Simulation summary

Crystal & Symmetry & Case & Method & Calculated band gap [eV] \\
\hline
BeIBr & Ima2 & -3.6% biaxial strain in the (001) plane & HSE06@PBE & 5.2 \\